First-principles data

gaseous RhCl(CO)2, partial pressure 10 Pa in 100 Pa of N2; ωB97M-V//PBE0-D3(BJ) (remark: not checked against measurements); lg of the equilibrium fraction of formula units occurring as monomers at 100 °C: -10.9; lg of the equilibrium fraction of formula units occurring as monomers at 200 °C: -7.0; lg of the equilibrium fraction of formula units occurring as monomers at 400 °C: -2.8